Simulation summary

With CCSD(T)//ωB97X-D3(BJ), we obtain for the gas-phase proton-transfer reaction SiF<sub>2</sub>(OH)<sub>2</sub> + H<sub>2</sub>O → SiF(OH)<sub>3</sub> + HF a ΔH<sub>rxn</sub> at 298 K of 38.3 kJ mol⁻¹.
Calculations on an O atom (neighbours Ga at 1.85 Å (which has 4 O), Zn at 1.97 Å (4 O), Zn at 2.10 Å (4 O), In at 2.24 Å (6 O); 3.59 Å from the defect) at an O vacancy (charge 0; the missing O was bonded to 2 In and 2 Zn; nearest metals In at 1.8 Å, In at 1.9 Å, Zn at 2.0 Å, Zn at 2.6 Å and Ga at 3.7 Å) in amorphous phase of In-Ga-Zn-O with 5:1:6 cation stoichiometry with LAK on r2SCAN geometries (remark: such values missed their lab check; a learned potential made the glass) yield a C_Q (e²qQ/h) of ¹⁷O of -2.26 MHz and a quadrupolar asymmetry of 0.38.
With B3LYP-D4/C-PCM, we obtain for SiH(OH)<sub>2</sub>-GeH<sub>3</sub> + HF + H<sub>3</sub>O⁺ (aq), TS3 of Si-Ge cleavage, SiGe cluster model (3 further explicit waters, etchant at 1 mol/L, its parts already together, associative path; at this point: 2 H transfers) a Si(central)–Ge(leaving) bond length of 4.172 angstrom and an imaginary frequency (absolute value) of 615 1/cm.
With DD-r2SCAN, we obtain for the (F<sub>i</sub> + Vac<sub>Si</sub>) complex in 4H-CSi (k configuration on the Si sublattice, M(q = -1) = 2 μ_B, M(q = -2) = 1 μ_B) (remark: the spin is unsure; such values missed their lab check) a reorganisation energy λ for q = -1, starting at the q = -2 equilibrium geometry of 0.36 eV, a HR factor, q = -1, starting at the q = -2 geometry of 9.6, an effective vibrational energy ħΩ of the charge -1 state along the -1/-2 configuration coordinate of 30 meV, a reorganisation energy λ for q = -2, starting at the q = -1 equilibrium geometry of 0.46 eV, a HR factor, q = -2, starting at the q = -1 geometry of 8.5 and an effective vibrational energy ħΩ of the charge -2 state along the -1/-2 configuration coordinate of 48 meV.
Calculations on the (Fe<sub>Ga</sub> + C<sub>O</sub>) complex in beta-Ga<sub>2</sub>O<sub>3</sub> (charge +3, spin 2, on the Ga site with 6 O at a mean 2.00 Å and the O site with 3 Ga at a mean 1.87 Å, about Cs symmetry, nucleus: Fe with 3 O at 1.97 to 2.15 Å and 1 C at 2.49 Å, part of the defect and with the most spin) with HSE06 yield a N↑ − N↓ in the atom's Voronoi cell of 3.673 electrons, a spin-up minus spin-down s occupation in the atom's PAW sphere of 0.032 electrons, a site-projected net spin of p character (PAW sphere) of 0.046 electrons and a d contribution to the site's PAW-sphere spin magnetisation of 3.509 electrons.
With rev-vdW-DF2 on r2SCAN+rVV10 geometries, we obtain for one He atom in non-crystalline Y<sub>2</sub>Si<sub>2</sub>O<sub>7</sub> (energetically preferred site in one glass model, centered 2.54 Å from the nearest atom of the unperturbed network, closest approach He–Y at 2.54 Å) (remark: not checked against measurements; a learned potential made the glass) an insertion energy (from the gas phase, negative when bound) of 0.07 eV.
Calculations on gaseous AlC12H31O2Si2, the monomer of Al2(C6H15OSi)4H2 (C6H15OSi has SMILES CC(C)(C)[Si](C)(C)[O-]) (from the crystal with space group Pbcn, 4 formula units per primitive cell) with rev-vdW-DF2 yield a permanent electric dipole moment (μ) of 0.48 D.
Calculations on perovskite-phase SrZrO<sub>3</sub> with 2 neodymium substituted for strontium and 1 strontium vacancy for every 8 formula units (lowest-energy configuration found, zero stress, space group Pm, pseudocubic axes a ≤ b ≤ c, single-domain response at 0 K and constant strain) with r2SCAN+rVV10 with PBEsol's Born charges and ε∞ (remark: this method missed its lab check) yield a Tr(ε<sub>static</sub>)/3 of 29.1, a static dielectric constant ε<sub>0</sub> in the a direction of 31.5, a static κ along the b axis of 28.6 and a c-axis static dielectric constant of 27.2.
Calculations on hydrolytic cleavage of the germanium–silicon bond of the SiGe model compound Ge(SiH<sub>3</sub>)<sub>2</sub>(OH)-SiH<sub>3</sub> by H<sub>3</sub>O⁺ in aqueous acid (direct reaction in 1 M etchant without forming an adduct, 3 extra explicit solvent waters) with ωB97M-V/SMD//B3LYP-D4 (remark: this method missed its lab check; probably too high, as the hydronium must stay beside the bond; ωB97M-V's barriers for Ge and SiGe are far above those from measured etch rates) yield a gas-phase electronic contribution to ΔG‡ at 25 °C of 138.7 kJ mol⁻¹, a continuum solvation contribution to the Gibbs energy of activation at 25 °C of -6.7 kJ mol⁻¹, a zero-point component ΔE<sub>ZPE</sub> of the Gibbs activation energy at 25 °C of -6.3 kJ mol⁻¹, a thermal enthalpy term ΔH‡_therm of the Gibbs energy of activation at 25 °C of -1.7 kJ mol⁻¹ and a −TΔ‡S (25 °C) of 57.1 kJ mol⁻¹.
Calculations on an In atom (bonded to 6 O; 2.69 Å from the defect) at interstitial H (charge +1; as a hydroxyl; nearest metals Zn at 2.5 Å, In at 2.7 Å, In at 2.8 Å, In at 2.8 Å and In at 3.4 Å) in amorphous phase of In-Ga-Zn-O with 10:1:1 cation stoichiometry with LAK on r2SCAN geometries (remark: such values missed their lab check, which had only other elements; a learned potential made the glass) yield a ¹¹⁵In quadrupolar coupling constant C_Q of -354 MHz.
With optB88-vdW//rev-vdW-DF2, we obtain for the reaction [CH3][N]1[Si]2[N]([CH3])[C]12[CH3]* → cyclo[C(CH3)N(CH3)SiN(CH3)]* on Ni/Si-terminated NiSi(010) (axes b < a < c) (remark: not checked against measurements) a surface reaction energy ΔE, each adsorbate in its own cell of 0.08 eV.
With r2SCAN+rVV10//rev-vdW-DF2, we obtain for the reaction W(s) + Si2H6(g) → WSi2(s) + 3 H2(g) (remark: not checked against measurements) an electronic energy change of the reaction, ΔE of -1.48 eV, a free energy change of the reaction at 200 °C, 1 bar of each gas of -2.43 eV, a free energy change of the reaction at 300 °C, 1 bar of each gas of -2.60 eV and a free energy change of the reaction at 400 °C, 1 bar of each gas of -2.78 eV.
Calculations on the band of the bend of OH bonded to two Zn (mixed with the twist of SiH2 bonded to two O; one mode per cell) at the reacting site after the step O-H* + O-SiH2(NHtBu)* → (O)2SiH2* + tBuNH2 (earlier: SiH2(NHtBu)2 binds at O-H and loses NHtBu as tBuNH2) on amorphous InGaZnO4 with 6.9 OH per nm² (1.2 nm² cell) with PBEsol (remark: not checked against measurements; one small patch, and a learned potential made the glass; the product may have lower forms; rough, from few k-points) yield a per-cell infrared absorption intensity summed over x and y in the surface plane of 200 km/mol.
With HSE06 on r2SCAN geometries, we obtain for a Zn atom (bonded to 4 O; 3.30 Å from the defect) at an O vacancy (charge 0; the missing O was bonded to 2 Ga and 2 Zn; nearest metals Ga at 1.5 Å, Ga at 1.6 Å, Zn at 2.5 Å, Zn at 2.8 Å and Zn at 3.3 Å) in amorphous phase of In-Ga-Zn-O with 1:1:4 cation stoichiometry (remark: such values missed their lab check; a learned potential made the glass; includes a lasting rearrangement of the glass) an electric quadrupole interaction constant C_Q(⁶⁷Zn) of -19.7 MHz.
With CCSD(T)//ωB97X-D3(BJ), we obtain for the gas-phase protolysis Mo(OH)2Cl2 + H2O → Mo(OH)3Cl + HCl (remark: the same calculation in ωB97M-V missed its lab check on activation energies; the saddle lies below the separated products; its basis overbinds saddles with such heavy atoms, so the barrier is probably too low) a 298 K activation enthalpy for the triplet channel measured from the separated-reactant asymptote of -11.9 kJ mol⁻¹.
With LC-ωPBE-D3(BJ)/SMD//B3LYP-D4, we obtain for the cleavage of the Si–O bond by aqueous F⁻ in the SiF<sub>3</sub>-OSi(OH)<sub>3</sub> cluster model of SiO<sub>2</sub> (no further explicit waters, etchant at 1 mol/L, associative path) (remark: this method missed its lab check; with so few waters the separated reactants lie too high, so the etchant seems too reactive) a ΔG(separated reactants → reactant complex) at 25 °C of -46.1 kJ mol⁻¹, a Gibbs free energy of the first transition state (Si-F bond formation) relative to the separated reactants at 25 °C of -41.2 kJ mol⁻¹, a free energy ΔG of the reaction intermediate referenced to infinitely separated reactants (adduct, 25 °C) of -107.5 kJ mol⁻¹ and a relative Gibbs energy of the post-reaction complex (25 °C, separated reactants as zero) of 41.1 kJ mol⁻¹.
Calculations on the reaction Mo(C2H5)Cp2Cl* → Mo(C2H4)Cp2Cl* + H* on Mo(110) with harmonic transition-state theory on r2SCAN+rVV10//rev-vdW-DF2 (remark: the same calculation in rev-vdW-DF2 missed its lab check on barriers; an adsorbate's ring lies on the surface, and has nearly left its metal; the barrier may be far too high, as the path may not begin at the reactant's lowest pose) yield a log10 of the forward rate coefficient in s⁻¹ at 200 °C of 9.1, a log10 of the forward rate coefficient in s⁻¹ at 300 °C of 9.8, a log10 of the forward rate coefficient in s⁻¹ at 400 °C of 10.3 and a lg(k<sub>rev</sub>/s⁻¹) at 300 °C, site-normalised, unit coverages of -2.3.
With HSE06, we obtain for C on O's site next to Mg on Hf's site in monoclinic HfO2 [P21/c] (charge +1, spin 1/2, on the O site with 3 Hf at a mean 2.08 Å, about C1 symmetry, nucleus: O with 1 C at 1.41 Å, 2 Hf at 2.22 to 2.42 Å and 1 Mg at 2.34 Å, 1.41 Å from the atom with the most spin) an isotropic hyperfine parameter a for ¹⁷O of -21.6 MHz, a ¹⁷O dipolar hyperfine coupling T (A∥ = a<sub>iso</sub> + 2T) of -21.1 MHz, a ¹⁷O nuclear quadrupole coupling e²Qq/h of -7.82 MHz, a η<sub>EFG</sub> of 0.35, a N↑ − N↓ in the atom's Voronoi cell of 0.117 electrons and a spin-up minus spin-down s occupation in the atom's PAW sphere of 0.003 electrons.
Calculations on Mo substituting for Al at the Σ5 (210)[001] symmetric tilt grain boundary in CsCl-type RuAl (0.84 solute atoms per nm²) with RPBE (remark: not checked against measurements; the solute's site lies off the boundary plane) yield a segregation energy at the most favourable site relative to the corresponding bulk RuAl site, negative if bound of -0.05 eV.
Calculations on the reaction Sn(HCOO)3* + F* → Sn vacancy + SnF(HCOO)3(g) at a top Sn atom (originally bonded to 5 O and 1 F) on fluorinated rutile SnO<sub>2</sub>(110) surface with F coverage of 9.3 nm⁻² (1.29 nm^2 surface supercell) with rev-vdW-DF2//r2SCAN+rVV10 (remark: not checked against measurements; a state may be metastable; sensitive to the slab's thickness) yield an energy to desorb the etch product of 3.25 eV.
With r²SCAN, we obtain for rhodium diffusion via vacancies in Al<sub>3</sub>Ni<sub>2</sub> [P-3m1] (substituting for Al, as a complex with a vacant Al site) (remark: not checked against measurements; activation energies built on it missed their lab check) an in-plane migration barrier, (001) plane of 1.31 eV, an upper limit on the migration energy for diffusion in all three dimensions of 1.56 eV and a highest saddle-point energy for solute jumps, relative to the most stable solute–vacancy pair of 1.31 eV.
With rev-vdW-DF2//r2SCAN+rVV10, we obtain for O<sub>3</sub> on alpha-cristobalite SiO<sub>2</sub>(101) bearing 4.9 surface Cl per nm² (molecularly adsorbed at 0.61 per nm²) (remark: not checked against measurements; at best metastable, as a reacted form is lower in r2SCAN+rVV10) an adsorption energy E<sub>ads</sub> (negative = exothermic) of -0.19 eV.
With r²SCAN, we obtain for an O atom (bonded to 1 Ga and 3 Zn; 2.74 Å from the defect) at an O vacancy holding one H (charge +1; as H on metal; the missing O was bonded to 2 Ga and 1 Zn; nearest metals Ga at 1.7 Å, Zn at 2.0 Å, Ga at 2.9 Å, Zn at 3.1 Å and Ga at 3.4 Å) in amorphous Ga-Zn mixed oxide with a molar Ga-to-Zn ratio of 1:5 (remark: not checked against measurements; a learned potential made the glass; without the cell's charged background, about 0.2 eV higher per unit of positive charge; with the core hole its sign may differ) an initial-state O 1s core-level shift (CLS) from the mean O binding energy in the defect-free film of 0.46 eV and a change in the atom's initial-state O 1s binding energy on introducing the defect of 0.07 eV.
Calculations on SeZn [F-43m] (under uniaxial tension along [111], all other stress components relaxed) with PBEsol yield a true tensile stress at 13.8% strain of 10.6 GPa, a true tensile stress at 15% strain of 10.6 GPa, a true tensile stress at 16.2% strain of 10.4 GPa and a true tensile stress at 17.5% strain of 9.86 GPa.
Calculations on SiH<sub>2</sub>Cl<sub>2</sub>* dissociating into SiH<sub>2</sub>Cl* and Cl* on Ru/Si-terminated RuSi (CsCl type) (110) precovered with 6.2 CO per square nanometre (cell cross-section 0.97 nm^2) with RPBE//rev-vdW-DF2 (remark: the reactant is unbound in this method, so this means little) yield an E<sub>a</sub> from the adsorbed reactant of 1.00 eV.
Calculations on the (H<sub>i</sub> + H<sub>i</sub>) complex in hexagonal La<sub>2</sub>O<sub>3</sub> [P-3m1] (charge 0, C2h symmetry, local vibrational mode: the 4th highest of 4, a hindered rotation of H2, far from harmonic) with r²SCAN yield a harmonic wavenumber ν̃ of 685 1/cm.
With transition-state theory on RPBE with r2SCAN+rVV10's prefactor, we obtain for a single zirconium atom on the (111) face of gold (remark: the same calculation in r2SCAN+rVV10 missed its lab check on barriers; the adatom is metastable, as it's lower once it enters or rearranges the surface; the prefactor is assumed, and may be tenfold off; only a scale, as the barrier is under 3 kT) a Γ<sub>ex</sub> per path for adatom exchange with a surface atom at 100 °C of 3.5e+11 s⁻¹, a Γ<sub>ex</sub> per path for adatom exchange with a surface atom at 250 °C of 7.1e+11 s⁻¹ and a Γ<sub>ex</sub> per path for adatom exchange with a surface atom at 400 °C of 1e+12 s⁻¹.
Calculations on the band of the symmetric C-H stretch of CH3 bonded to Si (2 modes per cell) at the reacting site before the step O-H* + O-SiMe2(NMe2)* → (O)2SiMe2* + HNMe2 (earlier: SiMe2(NMe2)2 binds at O-H and loses NMe2 as HNMe2) on hydroxylated α-Al2O3(0001), with 15.3 bridging OH per nm² (1.4 nm² cell) with r2SCAN+rVV10 (remark: such values missed their lab check in r2SCAN+rVV10) yield an intensity-weighted band centre (harmonic) of 3001 1/cm, a band position with Morse anharmonic correction of 2873 1/cm and a harmonic frequency with H replaced by D of 2156 1/cm.
With HSE06 on r2SCAN+rVV10 geometries, we obtain for cation-codoped polar orthorhombic ZrO<sub>2</sub> containing Ga (3.12% of cation sites) and V (3.12% of cation sites) (zero stress, single Zr<sub>30</sub>GaVO<sub>64</sub> SQS cell, homogeneous polarization switching with polar and spacer layers interchanged) (remark: not checked against measurements) a ΔE<sub>sw</sub> (switching barrier) of 18.1 meV per formula unit.
Calculations on interstitial Ti in diamond-cubic Ge [Fd-3m] (at the measured lattice, charge +1, spin 3/2, about Td symmetry, nucleus: Ge with 4 Ge at 2.43 to 2.52 Å and 1 Ti at 2.57 Å, 2.57 Å from the atom with the most spin, mean of 4 alike) with DD-PBE0 on HSE06 geometries (remark: the isotropic part lacks core polarization) yield an isotropic ⁷³Ge hyperfine constant of 1.65 MHz and an anisotropic ⁷³Ge hyperfine coupling constant b (A∥ = a + 2b) of -0.21 MHz.
With HSE06, we obtain for the Ru<sub>Ti</sub> defect in rutile (O<sub>2</sub>Ti) (net magnetization 2 μB (q = +2), 3 μB (q = +1)) (remark: depends on the cell's size; the host itself traps this carrier about as well) a (2+/+) defect level above the top of the valence band of 0.50 eV and a (2+/+) defect level below the bottom of the conduction band of 2.92 eV.
Calculations on the (Ti<sub>Al</sub> + Hf<sub>Al</sub>) complex in wurtzite AlN (charge 0, spin 1, about C1 symmetry, nucleus: Al with 4 N at 1.87 to 1.90 Å, 5.32 Å from the atom with the most spin) with DD-PBE0 on HSE06 geometries (remark: the isotropic part lacks core polarization) yield a ²⁷Al isotropic hyperfine coupling constant of 8.84 MHz and a ²⁷Al anisotropic hyperfine constant b (A∥ = a + 2b) of 0.58 MHz.